First-principles data

hexagonal Gd₂O₃, -3% uniaxial strain parallel to [112̄0] by r2SCAN => me* 2.50 m_e
Cd₄S₃Se in No. 12 by LDA (VWN) => calculated energy band gap 0.0 eV
RbLiTa₂O₆ in No. 155 by MACE-MPA-0 (machine-learned potential) (remark: without LO-TO splitting) => highest optical phonon frequency at Γ 892 cm-1
In₃GaSe₂S₂ in No. 156, under biaxial strain of -3% in the (0001) plane by PBE+D3(BJ) => V/N 26 Å³/atom
HfTiSi₈C₁₀ in No. 8 by PBE => ΔHf -0.2 eV atom⁻¹
PbCdS2 in P4/mmm by PBEsol => V/N 23 Å³/atom
CdZn3S2Se2 in P3m1 by PBE (remark: doubtful) => mean high-frequency relative permittivity 6.837
CuSn2Sb2 in P-3m1, at 2 GPa by PBEsol => calculated energy band gap 0.0 eV